Computed values

LAK on r2SCAN geometries run on a-InGaZnO (In:Ga:Zn = 1:4:1), O atom (bonded to 1 In and 2 Ga; 2.70 Å from the defect) at an O vacancy holding one H (charge +1; as H on metal; the missing O was bonded to 3 Ga and 1 Zn; nearest metals Ga at 1.8 Å, Ga at 2.0 Å, Ga at 2.4 Å, Zn at 2.6 Å and Ga at 3.6 Å) (remark: such values missed their lab check; a learned potential made the glass) finished: oxygen-17 quadrupolar coupling C_Q = 5.24 MHz